Calculated properties

bare TiN(100), ordered monolayer of the amine C8H19N (R-NH2 → RNH2*, R = octyl), 4.48 molecules per nm², 2 per cell
functional: BEEF-vdW on rev-vdW-DF2 geometries
remark: not checked against measurements
reaction energy per molecule relative to the uncoated surface and gas-phase molecules (negative = favorable): -1.02 eV
surface work function prior to functionalisation: 3.14 eV

amorphous 10:1:1 indium-gallium-zinc oxide, In atom (bonded to 6 O; 3.37 Å from the defect) at an O vacancy holding one H (charge +1; as H on metal; the missing O was bonded to 4 In; nearest metals In at 2.1 Å, In at 2.2 Å, In at 2.3 Å, In at 2.6 Å and In at 3.5 Å)
functional: HSE06 on r²SCAN geometries
remark: such values missed their lab check, which had only other elements; a learned potential made the glass
¹¹⁵In quadrupolar coupling constant C_Q: 202 MHz

(-111) face of monoclinic-phase HfO2 hydroxylated to 2.3 terminal and 2.3 bridging OH nm⁻² with 2.3 coadsorbed H2O nm⁻², surface O atom (bonded to 2 H and Hf; donating an H bond to O; level with the surface's top heavy atom; one of 3 alike)
functional: r²SCAN ΔSCF on r²SCAN+rVV10 geometries
remark: its lab check passed, but had no case like this
O 1s binding energy (referenced to the vacuum level, calibrated to one measured line): 537.98 eV
O 1s core-level shift with respect to the substrate line: 3.24 eV
initial-state contribution to the substrate-referenced oxygen 1s binding-energy shift: 1.38 eV
final-state contribution to the O 1s core-level shift relative to the substrate peak: 1.86 eV

Σ37 (743)[-111] symmetric tilt grain boundary in diamond-cubic Si
functional: GGA-PBEsol
remark: not checked against measurements; may depend on the cell's size
E_GB: 0.754 J m-2

O-doped Σ17(410)[001] symmetric tilt grain boundary in fcc Cu, one impurity atom per 0.79 nm²
functional: GGA-PBEsol
remark: only its sign in r2SCAN was checked against measurements
Rice-Wang change in cleavage work per impurity atom (negative when embrittling), impurity left in place on cleavage: -1.04 eV

Ce-substituted β-Ga2O3 (C2/m, Ce on Ga sites, Ce/(Ce+Ga) = 4.17 at.%, 1.6×10²¹ cm⁻³), periodic supercell, dopant charge state q = 0, site next to 6 O, undoped r2SCAN cell parameters, site point group m, SOC not included
functional: TASK on r²SCAN geometries
remark: not checked against measurements; dopant states pin the Fermi level, so the carrier count is an estimate
atom-projected weight of Ce at the conduction band edge E_C: 1.1 %
E_c(minority spin) − E_c(majority spin): 0.009 eV

corundum (Al2O3), Al-site Zr (ZrAl), lowest-energy configuration for each charge state
functional: DD-r²SCAN
remark: the supercell may bias an open shell's anisotropy; not checked against measurements
slope of the defect formation energy versus biaxial strain in the (001) plane (tensile positive) for charge state 0: -382 meV/%
rate of change of the formation energy with uniaxial-stress tensile strain along [100], q = 0, lowest value over orientations: -143 meV/%
highest slope of formation energy vs. tensile strain among defect orientations, uniaxial stress along [100], charge 0: -126 meV/%

bond scission in a free SiH2(SH) molecule to form SiH2 and SH
functional: B2GP-PLYP-D3(BJ)//ωB97X-D3(BJ)
remark: not checked against measurements
energy required to break the bond at T = 0 K: 2.88 eV

amorphous InGaZnO4 generated with a cooling rate of 270 K/ps, Zn atom (bonded to 4 O; to 5 O without the defect; 2.36 Å from the defect) at an O vacancy holding one H (charge -1; as H on metal; the missing O was bonded to 1 In and 3 Zn; nearest metals In at 1.6 Å, In at 1.8 Å, Zn at 2.0 Å, Zn at 3.6 Å and In at 3.9 Å)
functional: r2SCAN meta-GGA
remark: such values missed their lab check; a learned potential made the glass; metals trap two of the electrons, and in HSE06 such forms are almost never as stable as charge +1; includes a lasting rearrangement of the glass
C_Q(⁶⁷Zn): 25.2 MHz
quadrupolar asymmetry: 0.66

hydroxylated (0001) slab of wurtzite ZnO (bridging OH: 5.6 nm⁻²), C atom (in C2H5S; bonded to 2 H, C and S) of the adsorbed product of the step OH* + EtSH → SEt* + H2O, at a coverage of 0.92/nm²
functional: r²SCAN ΔSCF on r²SCAN+rVV10 geometries
remark: its lab check passed, but had no case like this; the slab has an unscreened polarization field; the slab's own field lowers the top's lines by roughly 0.2 eV against the substrate's; the product may have lower forms
binding energy E_b of the carbon 1s level with respect to the vacuum level of the surface without adsorbates (calibrated to one measured line): 288.87 eV

cubic GaN (110) slab model (rock salt, Fm-3m, 12 cation layers, no substrate), clean slab
functional: r²SCAN+rVV10
remark: not checked against measurements; it may have no barrier to the lower form; only metastable
average cation Bader charge in cation layer 1 from the surface (averaged over both surfaces): 1.51 e
average cation Bader charge in cation layer 2 from the surface (averaged over both surfaces): 1.56 e
average cation Bader charge in cation layer 3 from the surface (averaged over both surfaces): 1.66 e
average cation Bader charge in cation layer 4 from the surface (averaged over both surfaces): 1.73 e
average cation Bader charge in cation layer 5 from the surface (averaged over both surfaces): 1.74 e
average cation Bader charge in cation layer 6 from the surface (averaged over both surfaces): 1.73 e

Ir_2 on bare Ge(100)-p(2×2) featuring buckled surface dimers, no passivation, lowest-energy motif found, surface reactions not excluded
functional: r²SCAN+rVV10
remark: this method missed its lab check; may include a change of the surface itself; an atom lies within the surface; it reacts with the surface, and a lower structure may well be missing
E_b = [n E_adatom/slab − E_cluster/slab − (n − 1) E_slab]/n: 1.17 eV
energy per metal atom referenced to the bulk phase of the metal: 0.72 eV
energy released per atom on forming the adsorbed cluster from free gas-phase atoms (positive if exothermic): 6.85 eV

the reaction SiH2F* → SiH2* + F* on Ru(0001)
functional: harmonic transition-state theory on optB88-vdW//rev-vdW-DF2
remark: the same calculation in rev-vdW-DF2 missed its lab check on barriers
log₁₀ of the forward rate constant k_f (s⁻¹) at 200 °C: -1.9
log₁₀ of the forward rate constant k_f (s⁻¹) at 300 °C: 0.7
log₁₀ of the forward rate constant k_f (s⁻¹) at 400 °C: 2.5
log10 of the reverse rate constant in s⁻¹ at 300 °C, per site at unit coverages: 9.7

3-layer stack of H-MoTe2 in AbA BcB CaC stacking, planes listed from the bottom, A/B/C for anions, doped via symmetric top and back gates, Fermi-Dirac smearing of 300 K, coordinates frozen, lower vacuum potential subtracted from upper, both extrapolated to halfway between the outermost atoms
functional: rev-vdW-DF2 with spin-orbit coupling
remark: the same calculation in r2SCAN+rVV10 missed its lab check
electrostatic potential jump at a sheet electron density of 3×10¹³ cm⁻²: -47.0 mV

gas-phase dissociative ionization e⁻ + MeC≡CMe → CH3CCCH2 + H⁺ + 2 e⁻, parent molecule: 2-butyne
functional: r²SCAN-D4//ωB97X-D3(BJ)
0 K thermochemical threshold energy: 17.11 eV

4H-SiC(0001), with one H on each top Si atom, after adsorbing 1.0 O per nm², reaction 1/2 O2(g) → O(surface), lateral cell area of 0.98 nm²
functional: r²SCAN+rVV10
remark: this method missed its lab check on metals; on the hexagonally stacked one of this polytype's two terraces
mean reaction energy between zero coverage and this coverage: -3.46 eV

decomposition of adsorbed BC to B and C adatoms on the Al-terminated (110) face of Al3Ta
functional: RPBE//rev-vdW-DF2
remark: not checked against measurements
reaction energy at infinite separation of the adsorbed species: 1.70 eV

freestanding (001)-oriented ZrO2 thin film 6 cation layers thick, cut from the ferroelectric orthorhombic Pca2_1 phase, polar axis [001], 2 NH3 added to each side of the 27 Å² surface cell, positive and negative refer to the as-cut polarization
functional: HSE06 on r²SCAN+rVV10 geometries
remark: not checked against measurements; the film left that phase as it relaxed, and what it became depends on the search; sensitive to the arrangement of H
vacuum level of the positively polarized surface relative to the negatively polarized surface: -1.26 eV

dried amorphous SiO2 slab with a free OH coverage of 1.4 per nm² and strained Si exposed at the surface, loss peak (mostly the O-H stretch of OH bonded to Si) in the infrared difference spectrum (after less before, reacting groups only, field normal to the surface, 20 cm-1 line width) of the step O-H* + HfCl4 → O-HfCl3* + HCl, lateral cell size 1.5 nm²
functional: r²SCAN+rVV10
remark: such values missed their lab check in r2SCAN+rVV10; one small patch, and a learned potential made the glass; the product may have lower forms
harmonic frequency ω: 3845 cm⁻¹

amorphous 1:3:6 indium-gallium-zinc oxide, O atom (bonded to 1 In, 1 Ga and 1 Zn; 2.72 Å from the defect) at interstitial H (charge -1; as H on metal; nearest metals Ga at 1.6 Å, Zn at 2.0 Å, Zn at 2.1 Å, Zn at 3.2 Å and Zn at 3.3 Å)
functional: HSE06 on r²SCAN geometries
remark: such values missed their lab check; a learned potential made the glass; usually not the lowest form at this charge
¹⁷O quadrupole coupling C_Q (eQV_zz/h): 4.16 MHz

Al at the metal/ceramic-type coincidence boundary joining Rh(111) to the Si-terminated (111) face of 3C-SiC, Γ = 1/0.75 atoms/nm², 4:3 interface supercell, twisted by 30°, SiC lattice strained 0.7% and 0.7%
functional: RPBE
remark: the same calculation in r2SCAN missed its lab check; an idealized interface, with no sites tried inside the SiC; the conductor would break within itself first
Rice-Wang ΔW_sep per solute, solute retained on the cleaved Rh surface (< 0 embrittling): -0.20 eV

SiHBr2 + Cl⁻ channel of DEA to gaseous SiHClBr2
functional: r²SCAN-D4//ωB97X-D3(BJ)
remark: not checked against measurements
0 K thermochemical threshold energy: 0.92 eV

amorphous In-Zn oxide (In:Zn = 1:3), O atom (neighbours Zn at 1.85 Å (which has 4 O), Zn at 1.86 Å (4 O), In at 2.02 Å (6 O); 3.45 Å from the defect) at an O vacancy (charge +2; the missing O was bonded to 4 Zn; nearest metals Zn at 2.4 Å, Zn at 2.5 Å, Zn at 2.6 Å, Zn at 2.6 Å and Zn at 3.3 Å)
functional: r2SCAN meta-GGA
remark: such values missed their lab check; a learned potential made the glass; includes a lasting rearrangement of the glass
¹⁷O quadrupole coupling C_Q (eQV_zz/h): 4.96 MHz
quadrupolar asymmetry: 0.45

gaseous Rh(OMe)2, name: dimethoxorhodium
functional: PBE0-D3(BJ)//ωB97X-D3(BJ)
remark: not checked against measurements
IP_vert: 8.42 eV
adiabatic ionisation potential (AIP) for forming the rearranged cation: 7.22 eV
vertical EA: 0.85 eV
AEA with rearrangement upon electron attachment: 1.64 eV
anion VDE (rearranged anion structure): 2.04 eV